Q: What does RPBE + defect scattering theory give for a vanadium dopant on a Co site in cobalt disilicide (CoSi2) (Fm-3m) (remark: not checked against measurements)?
A: The residual resistivity increase per at.% of defects, dilute limit is 25.4 μΩ cm per at.%.